First-principles data

When C13H9BrN2O2 (P2_1) is calculated with HSE06, the calculated E_gap is 2.82 eV.

When NdNiGe3 (Cmmm) is calculated with r2SCAN, the ρλ along the worst axis is 55.6 ×10⁻¹⁶ Ω m².

When Sc4Co3Ga (P4/mmm) is calculated with r2SCAN, the ρλ along the worst axis is 15.9 ×10⁻¹⁶ Ω m² and the spin polarization of the current is 76 %.

We ran r2SCAN on Mg2SnF6 (P-31m) and found that its hole effective mass in the ab plane is 1.6 mₑ and its mh* (∥ c) is 1.1 mₑ.

We ran r2SCAN on Sc5Ni4Ge4Si2 (Immm) and found that its real relative permittivity (n² − k²) at 633 nm is 6.1 and its optical dielectric constant (imaginary part, 633 nm) is 22.

We ran HSE06 on Au5Sb (Cmmm) and found that its calculated E_gap is 0.00 eV.

When CsPuIrO6 (C2/m) is calculated with r2SCAN, the absolute value of the spin moment μS at the O site (SOC included) is 0.07 Bohr magnetons and the net spin moment with SOC is 2.01 μB per formula unit.

When K2Sr3Si3O10 (C2/c) is calculated with r2SCAN, the average K Bader charge is 0.84 e, the average Sr Bader charge is 1.64 e, the average Si Bader charge is 3.30 e and the average O Bader charge is -1.65 e.

We ran r2SCAN on NiRu2Pt8 (C2/m) and found that its Js is 0.27 T and its spin polarization P at the Fermi energy is 8 %.

When Ca10(AsO4)6Se (P-3) is calculated with r2SCAN, the pressure coefficient of the band gap dE_g/dP is 51.9 meV/GPa, the calculated hydrostatic deformation potential of the gap (dE_g/dlnV) is -4.27 eV, the calculated volume deformation potential of the minimum direct band gap is -4.38 eV and the bulk modulus (K) is 82.1 GPa.

We ran r2SCAN on Eu-151 Mossbauer data on hexagonal close-packed Eu and found that its δIS (Eu, rel. to EuF3) is -6.0 mm/s, its quadrupole coupling eQV_zz at the Eu site is 2.36 mm/s, its EFG Vzz (Eu) is 1.88 ×10²¹ V/m² and its EFG asymmetry parameter η at the Eu site is 0.00.

We ran r2SCAN on Sr4Cu2Fe3O8Se2 (I4/mmm) and found that its shortest Fe–O bond length is 1.84 Å, its shortest Sr–O bond length is 2.44 Å and its shortest Cu–Se bond length is 2.47 Å.

We ran r2SCAN on Tl2ZnNp3O12 (C2/m) and found that its net spin moment with SOC is 0.88 μB per formula unit.

When CaYPd5P2 (P4/mmm) is calculated with r2SCAN, the shortest P–P distance is 2.22 Å, the shortest Pd–P bond length is 2.38 Å, the shortest Ca–Pd bond length is 2.93 Å and the shortest Y–Pd bond length is 3.07 Å.

We ran r2SCAN on tetragonal Ba2YCu3O6 (P4/mmm) and found that its shear modulus G is 47.6 GPa, its tensile modulus is 124 GPa, its ν is 0.30, its volumetric mass density is 6.13 g/cm3, its bulk modulus (K) is 96.6 GPa and its Ranganathan–Ostoja-Starzewski anisotropy index is 1.6. In experiments on it, the density is 6.19 g/cm³ (tetragonal oxygen-defect perovskite, single crystal, X-ray density from cell, single-crystal X-ray diffraction) and the bulk modulus is 125 GPa (tetragonal, high-pressure X-ray diffraction).

When Sm2FeN3 (Immm) is calculated with r2SCAN, the shortest Fe–N bond length is 1.86 Å and the shortest Sm–N bond length is 2.40 Å.

When Rb2Pt3PuO12 (R-3m) is calculated with HSE06, the calculated spin-resolved band gap (one channel) is 2.53 eV.

When Y10Ga3Sb3 (P-62m) is calculated with r2SCAN, the magnitude of CQ(Sb) is 131 MHz and the highest zero-field quadrupole resonance frequency of the Sb nuclei is 38.4 MHz.

When Ba3PtAu2 (Cmmm) is calculated with r2SCAN, the average Bader volume of Ba is 26.2 Å^3, the average Bader volume of Pt is 34.1 Å^3 and the average Bader volume of Au is 34.5 Å^3.

We ran r2SCAN on Pd4Au3Zn2 (C2/m) and found that its interband ε2 averaged over 800–2500 nm is 26.

When Li2Ba3Cd2As4 (P-3m1) is calculated with r²SCAN+rVV10, the electron occupation of the 5p subshell per barium atom is 6.0, the occupied Ba 5p band center relative to the valence band maximum is -13.16 eV, the electron occupation of the 4d subshell per cadmium atom is 10, the occupied Cd 4d band center relative to the valence band maximum is -8.72 eV, the electron occupation of the 4s subshell per arsenic atom is 1.8 and the occupied As 4s band center relative to the valence band maximum is -9.71 eV.

We ran r2SCAN on V2CrRh9 (P4/mmm) and found that its electron occupation of the 3d subshell per vanadium atom is 3.7, its occupied V 3d band center relative to the Fermi level is -2.37 eV, its electron occupation of the 3d subshell per chromium atom is 4.9, its occupied Cr 3d band center relative to the Fermi level is -2.17 eV, its electron occupation of the 4d subshell per rhodium atom is 8.2 and its occupied Rh 4d band center relative to the Fermi level is -3.13 eV.

When Sc4Co (I4/m) is calculated with r2SCAN (remark: metallic, and in good metals electrons carry most of the heat), the ratio of bulk modulus to shear modulus is 2.00, the longitudinal speed of sound is 5.31 km s⁻¹, the shear wave velocity is 2.91 km s⁻¹, the mean sound velocity vm is 3.25 km s⁻¹, the Debye temp. is 349 K and the minimum lattice contribution to the thermal conductivity is 0.81 W/(m·K).

When La3RhGe2 (Pnma) is calculated with r2SCAN, the EFG Vzz (Rh) is 22.2 ×10²¹ V/m² and the EFG asymmetry parameter η at the Rh site is 0.21.